CaNiAl4Si2 (space group P-3m1) was studied in r²SCAN, where its magnetization M equals 0.00 Bohr magnetons per atom.
tetragonal Al2 Ba1 Ge2 (space group I4/mmm, No. 139) was studied in r²SCAN, where its magnetization M equals 0.00 Bohr magnetons per atom.
Within HSE06+D3, tetragonal Cd1 Cu2 I4 (space group I-42m, No. 121) is found to have a calculated bandgap of 2.69 eV.
tetragonal Au2 Cd2 Pb1 (space group I4/mmm, No. 139) was studied in r²SCAN, where its mean atomic volume equals 21.8 Å3/atom.